First-principles data

| Crystal | Space group | System | experiment | Theory | Remark | Calculated band gap in the cell [eV] |
|---|---|---|---|---|---|---|
| Bi2Mg10Te7 | C2 | light: 520, lifetime: 1, gap: HSE06, bands: semilocal | - | HSE06, with r²SCAN's spin-orbit correction | - | 1.91 |
| CdGeN2 | I-42d | light: 520, lifetime: 1, gap: HSE06, bands: semilocal, hole mobility: 8 | - | HSE06, with r²SCAN's spin-orbit correction | with an input set by hand | 2.07 |
| ZnGaAlAs2S | Pmn2_1 | light: 638, lifetime: 1, gap: HSE06, bands: semilocal | - | HSE06, with r²SCAN's spin-orbit correction | - | 1.89 |
| Ga6AlAs7 | R3 | light: sun, lifetime: 1, gap: HSE06, bands: hse06 | - | HSE06, with r²SCAN's spin-orbit correction | - | 1.47 |
| HgCdGeSiP4 | I-4 | light: lamp, lifetime: 1, gap: HSE06, bands: semilocal | - | HSE06, with r²SCAN's spin-orbit correction | - | 1.73 |
| MgCd2TeSe2 | I-4m2 | light: lamp, lifetime: 1, gap: HSE06, bands: semilocal | - | HSE06, with r²SCAN's spin-orbit correction | - | 1.63 |
| In3Te4Br | Cm | - | - | HSE06, with r²SCAN's spin-orbit correction | - | 1.21 |
| ordered Mg0.5Zn0.5Te | I-42d | light: 450, lifetime: 1, gap: HSE06, bands: semilocal | - | HSE06, with r²SCAN's spin-orbit correction | - | 2.47 |
| MgGeP2 | I-42d | light: 520, lifetime: 1, gap: HSE06, bands: semilocal | MgGeP2 (sphalerite, F-43m): band gap = 2.0 eV | HSE06, with r²SCAN's spin-orbit correction | - | 2.07 |
| K3LaBi2Se6 | C2/m | light: 520, lifetime: 1, gap: HSE06, bands: semilocal | - | HSE06, with r²SCAN's spin-orbit correction | - | 2.07 |
| Ga7Al4As11 | Imm2 | light: lamp, lifetime: 1, gap: HSE06, bands: semilocal | - | HSE06, with r²SCAN's spin-orbit correction | - | 1.75 |
| LiBa3Sc2GaAs2O5 | I-4m2 | light: sun, lifetime: 1, gap: G0W0, bands: semilocal | - | G₀W₀@r²SCAN, with r²SCAN's spin-orbit correction | - | 1.73 |